Simulation summary

* MgZnO2 (Pmc21) with 6.25% of the Zn sites occupied by Al (1.3×10²¹ cm⁻³), ordered alloy, periodic array of neutral dopants, at the undoped r2SCAN lattice: r²SCAN (remark: not checked against measurements) shift of the Fermi level relative to the conduction band edge due to spin-orbit coupling (rigid-band undoped host, same electron count) 0.000 eV
* polar orthorhombic (Pca21) HfO2 with In on 6.25% of the cation sites and compensating vacancies on 1.56% of the O sites, (001) film at 0% biaxial strain, one quasi-random Hf30In2O63 cell, lowest unconstrained path found for polarization reversal in 32 formula units: LDA (remark: not checked against measurements; the path passes a structure below both polar states) ΔEsw (switching barrier) 38.7 meV per formula unit
* tetragonal GeO2, complex formed by substitutional arsenic on the germanium site and an oxygen vacancy defect, charge 0, spin 1/2, about Cs symmetry, nucleus: O with 2 Ge at 1.82 to 1.86 Å and 1 As at 1.99 Å, 4.59 Å from the atom with the most spin: HSE06 (remark: this charge is never the stable one) p-orbital spin population in the atom's PAW sphere 0.032 electrons
* added Sn atom in a-Ta3N5, Fermi level at mid-gap: PBEsol on r2SCAN geometries (remark: not checked against measurements; a learned potential made the glass) equilibrium charge state 4 e